[r2SCAN-D4//PBE0-D3(BJ)] the gas-phase reaction Ca(Me-amd)2 → Ca(Me-amd) + Me-amd, Me-amd: N,N'-dimethylacetamidinato (remark: not checked against measurements): bond dissociation energy at 298 K (as an enthalpy) = 399.9 kJ/mol
[r2SCAN] a-InGaZnO4 at a low density of 5.24 g/cm³, O atom (bonded to 2 In, 1 Ga and 1 Zn; 2.76 Å from the defect) at an O vacancy (charge +2; the missing O was bonded to 1 In, 1 Ga and 2 Zn; nearest metals In at 2.3 Å, Zn at 2.4 Å, Zn at 2.5 Å, Ga at 2.8 Å and Zn at 3.4 Å) (remark: such values missed their lab check; a learned potential made the glass): C_Q (e²qQ/h) of ¹⁷O = -2.89 MHz, quadrupole asymmetry parameter η = 0.68
[harmonic transition-state theory on RPBE//rev-vdW-DF2] Ir(211) surface reaction between an adsorbed hfac ligand and HCOOH* that produces H(hfac)* and HCOO*, Hhfac: hexafluoroacetylacetone (enol), hfac: hexafluoroacetylacetonate: common logarithm of the rate constant of the forward reaction in s⁻¹ per site, at 200 °C and unit coverages = 6.5, common logarithm of the rate constant of the forward reaction in s⁻¹ per site, at 300 °C and unit coverages = 7.4, common logarithm of the rate constant of the forward reaction in s⁻¹ per site, at 400 °C and unit coverages = 8.1, log10 of the reverse reaction rate per site in s⁻¹ at unit coverages and 300 °C = 3.6
[r2SCAN ΔSCF on r2SCAN+rVV10 geometries] a-SiO2 functionalized with OH at 4.1 groups/nm², Ti atom (bonded to 4 F, and to 2 O of the surface) of intact adsorbed TiF4, at a coverage of 0.69/nm² (remark: its lab check passed, but had no case like this; one small patch, and a learned potential made the glass; the surface is metastable, as it has a lower form; its calibration, in a metal, may not carry over; less sure, as electrons probably drifted into a level that the hole pulls down; less sure for a transition metal in a compound): Ti 2p3/2 XPS binding energy referred to the vacuum level of the surface before adsorption and calibrated to a single measured peak = 465.51 eV
[transition-state theory on rev-vdW-DF2//r2SCAN+rVV10] amorphous Si3N4 film surface with NH2 and NH site densities of 4.3 and 4.3 nm⁻², respectively, dichlorobis(cyclopentadienyl)hafnium adsorbed, A = 1.16 nm² per cell (remark: not checked against measurements; one patch of a glass that a learned potential made; the reference surface relaxed to a lower form; the slab has a lower form): Arrhenius desorption activation energy of the intact molecule at 250 °C = 0.74 eV, log10(k_des/s⁻¹) for molecular desorption at 150 °C = 9.0, log10(k_des/s⁻¹) for molecular desorption at 250 °C = 10.7, log10(k_des/s⁻¹) for molecular desorption at 350 °C = 11.8, log10(k_des/s⁻¹) for molecular desorption at 450 °C = 12.6
[ωB97X-D3(BJ)] gaseous OsOCl3⁻, singlet, anion of: trichlorooxoosmium: Hirshfeld charge on Os = 0.29 e, Hirshfeld charge on O = -0.32 e, Hirshfeld partial charge on each chlorine atom = -0.33 e
[ωB97X-D3(BJ)] the transition state of the gas-phase reaction MoH2Cp2 + Si(OH)(NH2)3 → MoH2(OSi(NH2)3)Cp + CpH, singlet path; second reactant: a molecular model of a silanol on nitride; surface modeled: silicon nitride: abs(ν_imag) = 1343 cm^-1, total Hirshfeld charge of the reactant 1 fragment = 0.14 e
[HSE06-D3(BJ)//r2SCAN+rVV10] bare (010) face of beta-phase Ga2O3, ligand transfer O* + SOCl2 → O-SOCl* + Cl*, which hands Cl to a top Ga atom (originally bonded to 3 O), surface area of 1.37 nm² per cell (remark: not checked against measurements; the surface is metastable, as it has a lower form): reactant adsorption energy before reaction (negative means binding) = -1.25 eV, reaction energy ΔEr from the isolated reactants to the product = -3.29 eV, reaction energy from the separated reactants to the product, at the best site found = -3.79 eV
[HSE06] α-Al2O3 in R-3c, interstitial As, with the pure elements as reservoirs (remark: a lower state may be missing; the guest may have taken a host atom's site; not checked against measurements): formation energy in the -3 charge state with the Fermi level at the valence band maximum = 29.61 eV
[transition-state theory on ωB97M-V//PBE0-D3(BJ)] gas-phase reaction Lu(NMe2)3 → LuH(NMe2)2 + MeN=CH2 (remark: not checked against measurements; the saddle lies below the separated products): common logarithm of the unimolecular rate coefficient in the high-pressure limit (s⁻¹), 200 °C = -0.7, common logarithm of the unimolecular rate coefficient in the high-pressure limit (s⁻¹), 300 °C = 2.7, common logarithm of the unimolecular rate coefficient in the high-pressure limit (s⁻¹), 400 °C = 5.2
[r2SCAN+rVV10//rev-vdW-DF2] the reaction AlH(Cp)* → Al(Cp)* + H* on Al/Ir-terminated IrAl(110) (remark: the same calculation in rev-vdW-DF2 missed its lab check; DFT didn't follow the whole path): activation energy from the adsorbed reactant = 0.67 eV
[transition-state theory on rev-vdW-DF2//r2SCAN+rVV10] pristine Ru(0001), reaction Ru(dmpd)2 → C14H21Ru* + H* (by C-H scission; Ru(dmpd)2 = bis(2,4-dimethylpentadienyl)ruthenium) at a full inhibitor layer of bis(dimethylamino)dimethylsilane (bound by SiMe2(NMe2)2 → SiC6H17N2* + ½ H2; 1.9 per nm²), 1.57 nm² supercell, gas pressure 10 Pa (remark: not checked against measurements; a product has no bond to the surface, and might desorb; assumes that the H is carried off; the inhibitors move aside, over an unknown barrier; with estimated vibrations): log₁₀ of the net reaction rate per surface site (s⁻¹) at 150 °C, side reactions ignored = -18.1, log₁₀ of the net reaction rate per surface site (s⁻¹) at 250 °C, side reactions ignored = -15.2, log₁₀ of the net reaction rate per surface site (s⁻¹) at 350 °C, side reactions ignored = -13.2
[rev-vdW-DF2] the reaction Rh(hfac)* + O* → Rh(CF3C(O)CC(CF3)O)* + OH* on Rh(211), hfac: hexafluoroacetylacetonate: C-H bond length in the transition state (breaking bond) = 1.48 Å, H-O bond length in the transition state (forming bond) = 1.17 Å, absolute value of the transition-state imaginary frequency, frozen slab = 1136 cm^-1, net Bader charge of the adsorbate at the transition state = -1.11 e, ZPE correction to Ea,fwd = -0.16 eV
[HSE06 on r2SCAN geometries] a-InGaZnO (In:Ga:Zn = 4:2:3), In atom (neighbours O at 2.14, 2.19, 2.19, 2.19, 2.21 and 2.22 Å; nearest metal Zn at 3.28 Å; 3.43 Å from the defect) at interstitial H (charge 0; as H on metal; nearest metals Zn at 1.8 Å, In at 2.0 Å, Zn at 3.1 Å, In at 3.1 Å and Zn at 3.1 Å) (remark: a learned potential made the glass; the structure isn't a minimum in HSE06; this method's Ga and In couplings were 30 to 70% too small in two measured radicals; the isotropic part lacks core polarization; this form is never the stable one in HSE06): ¹¹⁵In hyperfine tensor average (Axx + Ayy + Azz)/3 = -46.1 MHz, ¹¹⁵In A-tensor principal value (smallest by absolute value) = -45.4 MHz, principal ¹¹⁵In hyperfine coupling constant of intermediate magnitude = -45.9 MHz, principal value of A(¹¹⁵In) with the largest magnitude = -47.1 MHz
[PBEsol on HSE06 geometries] monoclinic HfO2, Ta interstitial (Ta_i), charge 0, spin 1/2, about C1 symmetry, nucleus: Hf with 7 O at 2.07 to 2.30 Å and 1 Ta at 2.60 Å, 2.6 Å from the atom with the most spin (remark: hardly checked against measurements for such a metal; the orbital term is left out, and may be large; the isotropic part lacks core polarization): ¹⁷⁷Hf isotropic hyperfine parameter a_iso = -5.30 MHz, dipolar ¹⁷⁷Hf hyperfine coupling constant T (A∥ = a_iso + 2T) = 3.31 MHz
[r2SCAN] NiSi in Pnma, MnP-type structure, axes b < a < c, in shear on (010) along [100], other stresses relaxed (remark: this method missed its lab check; not well converged with the k-mesh, so an early peak may not be real): theoretical strength in shear τth (first local maximum of the Cauchy stress) = 16.3 GPa, theoretical strength as a fraction of the shear modulus (τth/μ) = 0.116
[ωB97M(2)//PBE0-D3(BJ)] gas-phase reaction ZrCl3(NiPr2) → ZrCl3(NHiPr) + propene (remark: not checked against measurements): single-step barrier height in enthalpy at 298 K = 274.7 kJ/mol
[CCSD(T)//ωB97X-D3(BJ)] Cl atom elimination from BCl3(PH3) upon gas-phase electron capture to leave the BCl2(PH3)⁻ anion (remark: not checked against measurements): thermochemical threshold Eth(0 K) = 3.44 eV
[a collision-limit estimate on PBE0-D3(BJ)] gas-phase reaction W(CO)5(OH2) → W(CO)5 + H2O (remark: not checked against measurements): log10(k∞,max/s⁻¹) at 200 °C = 7.1, log10(k∞,max/s⁻¹) at 300 °C = 8.7, log10(k∞,max/s⁻¹) at 400 °C = 9.8
[rev-vdW-DF2] Sn in place of one Nb atom 1.2 Å below the Si-terminated NbSi2(10-12) surface, Sn relaxes off the site: Sn height above the topmost atoms of the clean surface = -0.11 Å, off-center displacement of Sn = 1.17 Å, minimum Sn–Si interatomic distance = 2.82 Å, minimum Sn–Nb interatomic distance = 3.21 Å, q_Bader(Sn) = 0.27 e, maximum host-atom displacement = 0.99 Å
[ωB97M-V//PBE0-D3(BJ)] gas-phase reaction BiH2(NEtMe) → BiH2(NHMe) + C2H4 (remark: not checked against measurements): enthalpy change of the reaction at 298 K = 78.9 kJ/mol, ΔrG (298 K, 1 bar) = 31 kJ/mol, ΔrG (500 K, 1 bar) = -3 kJ/mol, ΔrG (700 K, 1 bar) = -37 kJ/mol
[TASK on r2SCAN+rVV10 geometries] N-substituted 2H-WS2 (P63/mmc, 6.25% of the S sublattice, 2.3×10²¹ dopants/cm³), bulk layered compound, periodic impurities in the neutral charge state, lattice vectors from r2SCAN+rVV10 before doping, SOC off (remark: not checked against measurements; its carriers are neither clearly free nor bound): CBM energy of the doped crystal relative to the pristine CBM, after alignment at the host cores = 0.141 eV, spectral weight PKm(k) of the conduction band edge state = 86 %, percentage contribution of nitrogen to the conduction band minimum (CBM) = 0.6 %
[PBEsol] (In, Ta) co-doped rutile TiO2 with 2 In and 2 Ta on Ti sites in 8 formula units, lowest arrangement found, stress-free, space group Ima2, the ideal rutile cell's axes a ≤ b (remark: not checked against measurements): length of lattice vector a = 4.724 Å, lattice parameter b = 4.724 Å, c-axis length = 3.062 Å, cell volume divided by the number of formula units = 34.15 Å3, largest deviation of α, β or γ from 90° = 1.9 deg
[DD-r2SCAN] diamond cubic Si, S on a lattice site complexed with the N interstitial (S_Si–N_i), μ_tot(q = +1) = 0 μB, μ_tot(q = 0) = 1 μB (remark: depends on the cell's size; from an extrapolated curve; such barriers missed their lab check, and real ones can be far lower): classical e⁻ capture barrier (CCD curve crossing, q_initial = +1) = 0.06 eV